With HISS, we obtain for oxygen vacancy (V_O) close to the interface between amorphous Al<sub>2</sub>O<sub>3</sub> and amorphous SiO<sub>2</sub> (z = 0.5 Å into a-SiO<sub>2</sub> (z = 0 at interface 1), bonding neighbors: 1 Al, 1 Si) (remark: one site in one model; the same calculation in HSE06 missed its lab check) a (+2/0) charge transition level above the a-Al<sub>2</sub>O<sub>3</sub> VBM of 2.76 eV.